Calculated properties

tetragonal AgSnSeS (#99); r2SCAN+rVV10; ħω_p 4.96 eV; √⟨v_F²⟩ 8.42 ×10⁵ m/s; ρ0 × λ 18.3 ×10⁻¹⁶ Ω m²; lowest Drude plasma frequency 1.03 eV; Drude plasma energy (maximum over directions) 6.03 eV; ρ0λ along the best axis 12.4 ×10⁻¹⁶ Ω m²